First-principles data

formula, symmetry, theory, result
NiPd(NH3)4(C2O4)2·4H2O, I222, r²SCAN+U+rVV10, K 33.2 GPa
Mg2Pd8Ag, C2/m, r2SCAN meta-GGA, ρλ along the worst axis 17.3 ×10⁻¹⁶ Ω m²
LiTlAgCl3, P2_1/m, r²SCAN+rVV10, effective electron mass in the b direction 0.66 m0; effective mass m_n* for electrons 14° away from the a axis 1.2 m0; electron mass 14° off the ab-plane normal 3.0 m0
Ir2Ge3, R-3c, r2SCAN meta-GGA, Ir–Ge nearest-neighbor distance 2.42 Å
Sr2Rh3IrSb4, P-4m2, HSE06 hybrid DFT, max. abs. magnetic moment per Rh atom (within atomic spheres) 0.46 μ_B; max. abs. magnetic moment per Ir atom (within atomic spheres) 0.30 μ_B
Zr3AlC2 MAX phase, -, r2SCAN meta-GGA, average QTAIM atomic volume of Zr 13.5 Å^3; average QTAIM atomic volume of Al 26.4 Å^3; average QTAIM atomic volume of C 14.6 Å^3
KP4N7, Pmn21, r2SCAN meta-GGA, heat of formation -0.64 eV atom⁻¹
Nd4Ge3S12, R3c, r2SCAN meta-GGA, average QTAIM atomic volume of Nd 19.1 Å^3; average QTAIM atomic volume of Ge 12.2 Å^3; average QTAIM atomic volume of S 26.9 Å^3